an In vacancy near the interface of Al2O3 on In0.5Ga0.5As(110), 7.0 Å into the In0.5Ga0.5As from interface 2, the lower (110) face of In0.5Ga0.5As against Al2O3, at a site bonded to 4 As
functional: HSE06
remark: one site in one model; a metastable level; this method missed its lab check
ε_vert(0→-1) − E_VBM(In0.5Ga0.5As): 0.58 eV
ionic relaxation energy in charge state -1 after a vertical transition from charge state 0: 0.30 eV
ε_vert(-1→0) − E_VBM(In0.5Ga0.5As): 0.08 eV
ionic relaxation energy in charge state 0 after a vertical transition from charge state -1: 0.19 eV
configuration-coordinate difference ΔQ between the 0 and -1 charge states: 4.2 amu^½ Å